crystal, case, functional, remark, impurity segregation energy at the most favourable site with respect to a substitutional lattice site in bulk RuAl (negative = exothermic) [eV]
Mg substituting for Ru at the Σ3 (111)[1-10] symmetric tilt grain boundary in CsCl-type RuAl, one solute atom per 0.62 nm², RPBE, not checked against measurements, -0.12